Computed values

Q: What does HLE17 give for SrHgF4 in P4/nmm (2 + 2 superlattice)?
A: The hole effective mass mh* harmonically averaged over directions is 3.416 m0.

Q: What does DFT-PBEsol give for NaLiTe in P4/nmm, No. 129?
A: The static refractive index n(0) averaged over directions is 2.304 and the birefringence Δn (ne − no) is -0.055.

Task: estimate the DFT-r2SCAN result for CdZnS2 in P-4m2.
Answer: theoretical band gap 1.92 eV

Q: What does DFT-r2SCAN give for Cs2NaTaTe4 in I-42m?
A: The mean clamped-ion dielectric constant is 4.698 and the static refractive index n(0) averaged over directions is 2.167.

Q: What does PET-OMat-S (machine-learned potential) give for Mg3Pb2HgS6 in P3m1, No. 156?
A: The heat of formation is -0.82 eV atom⁻¹.

Task: estimate the r2SCAN0 result for SiGeO4 in Cc (+1.6% biaxial strain in the (001) plane).
Answer: theoretical Eg^dir 7.796 eV

Task: estimate the GW (G₀W₀@HSE06) result for AlSiTe3 in C2/m, No. 12 ((001) plane strained biaxially by +0.5%).
Answer: theoretical band gap 1.94 eV

Q: What does DFT-r2SCAN give for zinc-blende MgSe in F-43m, No. 216 ((110) plane strained biaxially by -1.5%)?
A: The minimum optical phonon frequency ω_min at the Γ point (imaginary modes negative) is 278.4 cm⁻¹, the mean κ_lat (T = 300 K) is 26.76 W m-1 K-1 and the Tr(κL)/3 at 300 K with zero isotopic mass variance is 29.50 W m-1 K-1.

Q: What does DFT-r2SCAN give for Mg3Zn3GeS8 in C2/m, No. 12?
A: The me* is 0.25 m0.

Task: estimate the MACE-MPA-0 (machine-learned potential) result for CoRh4Al5 in P4/m, No. 83.
Answer: C44 118.6 GPa, polycrystalline Poisson's ratio ν (Hill average) 0.277, isotropic aggregate VP 6.695 km s⁻¹, polycrystalline transverse sound velocity 3.720 km s⁻¹ and θD^el 522.3 K

Task: estimate the SOGGA11 result for Na2RhO2F in P-3m1, No. 164.
Answer: K0 86 GPa

Q: What does DFT (LDA) give for titanite-type CaGe2O5 in C2/c, No. 15 (uniaxial [010] strain of -2%)?
A: The theoretical band gap is 3.17 eV.

Task: estimate the DFT-PBEsol result for La6ZnGaIn4 in I4/mmm, No. 139.
Answer: theoretical band gap 0.00 eV

Q: What does DFT-PBEsol give for B2AsSb in P-4m2 (+1.5% shear strain between [100] and [001])?
A: The energy relative to the unstrained structure is 1.319 meV atom⁻¹ and the shear stress τ is 1.790 GPa.

Q: What does DFT-PBEsol give for RbRhTe2 in R-3m, No. 166?
A: The heat of formation is -0.60 eV atom⁻¹.

Q: What does mBEEF give for Cu2HgPbS4 in I-42m?
A: The mean density of states in a window of roughly ±0.2 eV centred on EF is 0.227 states/eV per atom.

Q: What does DFT-HSE06 give for KRb3Ag4Se4 in I4mm, No. 107?
A: The minimum optical phonon frequency ω_min at the Γ point (imaginary modes negative) is 36.52 cm⁻¹.

Task: estimate the GAM result for CuGa3As2Te2 in P-4m2 (+1% biaxial strain in the (110) plane).
Answer: cell volume per atom 27.7 Å³/atom

Task: estimate the DFT-r2SCAN result for Sn3Ge8Pb in P3m1, No. 156 ((11-20) plane strained biaxially by -2.25%) (remark: without LO-TO splitting).
Answer: highest Γ-point phonon frequency 272 cm⁻¹

Q: What does PBEsol+DMFT give for V3Mn6ZnCd2 in Cmmm, No. 65?
A: The largest long-lived d-shell local moment in the paramagnetic state is 2.816 Bohr magnetons and the maximum short-time (τ = 0) d-shell moment is 3.209 Bohr magnetons.

Q: What does DFT-r2SCAN give for ordered Zr0.5Ti0.5Si in Amm2, No. 38?
A: The heat of formation is -0.85 eV atom⁻¹.

Q: What does SOGGA give for PbSn in R-3m, No. 166 (uniaxial [1-100] strain of -3%)?
A: The mean density of states in a window of roughly ±0.2 eV centred on EF is 0.192 states/eV per atom.

Q: What does DFT-HSE06 give for WRu2Cu in Cmcm, No. 63?
A: The theoretical band gap is 0.00 eV.

As measured, CaSe (Fm-3m) has a = 5.91 Å (host lattice for dilute Eu2+ doping). As measured, unstrained CaSe (Fm-3m) has a density of 3.82 g/cm³.
Q: What does DFT-r2SCAN give for rock-salt CaSe in Fm-3m (+0.5% uniaxial strain along [111])?
A: The cell length a is 5.948 Å, the ρ_calc is 3.758 g cm⁻³, the mean NN distance is 2.974 Å, the minimum first-shell coordination distance d_min of Se is 2.974 Å, the maximum distance from Se to its first-shell neighbors is 2.974 Å and the ⟨ε⊥⟩ is -0.128 %.